With SevenNet-l3i5+D3(BJ) (machine-learned potential), we obtain for Cs2AgTlCl4F2 in I4/mmm (remark: doubtful: the cell and its end members may not have kept one structure) a mixing energy relative to Cs2AgTlF6 and Cs2AgTlCl6 in the Fm-3m structure of 32.82 meV per atom.